rev-vdW-DF2 run on outward O diffusion at TaSi₂(10-12) (Si-terminated), 10 O adatoms per cell (9.8 nm⁻²), the most weakly bound one resurfacing from its preferred site at most 2.15 Å deep to its preferred surface site while the rest remain adsorbed (remark: not checked against measurements; a whole plane shifted sideways, so it may depend on the slab's size) finished: overall activation energy (no ZPE) = 2.48 eV, ΔZPE‡ = -0.03 eV, preexponential factor A at 300 °C = 7.2e+12 s⁻¹
r2SCAN+rVV10 on rescaled rev-vdW-DF2 geometries run on F migration toward the interior of NiSi at its Ni/Si-terminated (010) facet, b < a < c convention, F at 1.7 atoms/nm², from its ground-state adsorption site into its ground-state site within 2.15 Å (remark: not checked against measurements; the saddle leads to a state with a displaced host atom) finished: overall activation energy (no ZPE) = 4.10 eV
r2SCAN+rVV10 on rescaled rev-vdW-DF2 geometries run on S in-diffusion at Si-terminated Mo₃Si(110), 1.5 S/nm², most stable site at depth ≤ 2.15 Å → most stable site at 2.15–4.3 Å depth (remark: not checked against measurements; a host atom moved far off its site; metastable, as a structure with a displaced host atom lies lower) finished: overall activation energy (no ZPE) = 2.67 eV
RPBE//r2SCAN+rVV10 run on (-111) surface of monoclinic ZrO₂, hydroxylated with 4.5 bridging OH per nm², reaction O-H* + Zr(NEt2)4 → O-Zr(NEt2)3* + HNEt2 (first ligand exchange), cell area 1.33 nm² (remark: r2SCAN+rVV10 missed its lab check on barriers; a barrierless path may exist; includes a rearrangement after desorption) finished: largest energy rise from any state to any later state along the reaction coordinate, including product desorption = 1.56 eV